DFT results

- NV⁻ in 3C-SiC at (+2, +2, +2)% strain, 0.53% ¹³C and 2.68% ²⁹Si: r²SCAN with broken-symmetry determinants singlet–triplet gap (E_S − E_T) 0.19 eV